Computed values

- SnSiO$_{4}$ [Cmmm, no. 65], -1.5% equibiaxial strain in (001): PW91 strain energy E$_{s}$ 5.647 meV/atom, avg. in-plane stress (+ = tension) -6.195 GPa
- Mg$_{6}$CdZnO$_{8}$ [Cmmm, no. 65]: revPBE+D3 average electron effective mass 0.30 m₀
- RuRhCo$_{2}$ [C2/m, no. 12], biaxially strained by +2% in the (100) plane, cell otherwise fixed: PBE nearest-neighbor distance averaged over all atoms 2.592 Å, shortest center-to-vertex distance in the Rh coordination polyhedron 2.616 Å, maximum distance from Rh to its first-shell neighbors 2.683 Å
- WMoN [P2/m, no. 10], [010], [100] shear strain component = +4.5%: r²SCAN density of states within about 0.2 eV of the Fermi energy 0.545 states/eV per atom, strain energy E$_{s}$ 7.637 meV/atom, shearing stress 4.539 GPa
- WMoN$_{2}$ [P3m1, no. 156], +3% equibiaxial strain in (10-10): LDA (remark: doubtful: the k-mesh, or the interpolation on it, may be too coarse) mean magnitude of the group velocity on the Fermi surface 3.871 10⁵ m/s
- B2 CsI: r²SCAN length of lattice vector a 4.614 Å, density 4.393 g cm⁻³, nearest-neighbor distance averaged over all atoms 3.996 Å; vs observed: a = 4.55 Å (CsCl type), density 4.51 g/cm³ (CsCl type)
- CrWN$_{2}$ [P-6m2, no. 187]: PBE (remark: doubtful) total magnetic moment per atom 0.37 μB/atom
- hexagonal La2O3 [P-3m1]: GW (G₀W₀@PBE) calculated minimum direct band gap 5.281 eV; vs observed: La2O3 (C-form, Ia-3): optical gap 5.6 eV (film, onset of strong absorption, UV absorption edge)
- GdCo$_{2}$Al$_{9}$ [P6/mmm, no. 191]: PBE+U average volume per atom 17.1 Å³ per atom
- RhPtCo3Al10 [Pm]: MACE-MPA-0 (machine-learned potential) average volume per atom 15.8 Å³ per atom
- anti-Ruddlesden-Popper Sr$_{4}$P$_{2}$O [I4/mmm, no. 139], +4.5% equibiaxial strain in (001): PBE+D3 average volume per atom 28.4 Å³ per atom
- PbBrI [P3m1, no. 156], +0.8% equibiaxial strain in (0001): rev-vdW-DF2 length of lattice vector a 4.531 Å, cell length c 6.578 Å, density 5.879 g cm⁻³, nearest-neighbor distance averaged over all atoms 3.132 Å, shortest center-to-vertex distance in the Pb coordination polyhedron 3.076 Å, maximum distance from Pb to its first-shell neighbors 3.243 Å